Si(SiH$_3$)F$_2$-SiH$_3$(aq), pre-attack state, target bond denoted by the dash
functional: ωB97M-V/SMD//B3LYP-D4
Wiberg bond index of the Si–Si bond to the leaving group: 0.94
IAO-derived charge of the silicon center: 1.17 e
IAO-derived partial atomic charge on the Si being displaced: 0.35 e
energy of the highest occupied molecular orbital: -9.652 eV
orbital energy of the possibly diffuse LUMO: 0.825 eV